Simulation summary

| Formula | Space group | Case | Functional | Computed lowest direct bandgap [eV] |
|---|---|---|---|---|
| Na4Ag4SeSTe2 | I4mm, no. 107 | +1.2% biaxial strain in the (001) plane | r²SCAN | 0.653 |